{"compound": "W2MoSi6", "space_group": "Fmmm, no. 69", "method": "DFT-PBE", "DOS near EF (about ±0.4 eV) [states/eV per atom]": 0.126}
{"compound": "Bi3AsSb4Se6Te6", "space_group": "Pm", "method": "PBEsol+D3(BJ)", "remark": "doubtful: the gap is so narrow that the bands may be inverted", "hole conductivity effective mass (directional harmonic mean) [mₑ]": 0.129}
{"compound": "Tl2BiAsCl8", "space_group": "Immm, no. 71", "method": "DFT-r2SCAN", "remark": "doubtful: it includes the strain energy of another functional's geometry", "E_mix (ref. TlBiCl4 and TlAsCl4, both Cmmm) [meV atom⁻¹]": -0.236}
{"compound": "BaAsBr", "space_group": "Cc, no. 9", "method": "PET-OMat-S (machine-learned potential)", "G_Hill [GPa]": 8.36, "E_VRH [GPa]": 22.65, "Poisson's ratio (Voigt–Reuss–Hill average)": 0.355, "polycrystalline longitudinal sound velocity [km s⁻¹]": 2.852, "transverse wave speed cT in a polycrystalline solid [km s⁻¹]": 1.353, "Debye temperature (elastic) [K]": 138.0}